DFT results

hydroxylated w-ZnO(0001) with a bridging OH coverage of 5.6 nm⁻², surface Zn atom (bonded to 4 O, and to O of the adsorbate; 1.1 Å below the adsorbate-free surface's top heavy atom; one of 2 alike) beside the adsorbed product of the step OH* + MeOH → OMe* + H2O, surface concentration Γ = 0.92 nm⁻²
functional: r2SCAN ΔSCF on r2SCAN+rVV10 geometries
remark: the slab has an unscreened polarization field; the slab's own field lowers the top's lines by roughly 0.2 eV against the substrate's; the product may have lower forms
Zn 2p3/2 chemical shift referenced to the substrate's own Zn 2p3/2 line: 0.42 eV
Zn 2p3/2 core-level shift excluding final-state screening, relative to the same line of the substrate: 0.10 eV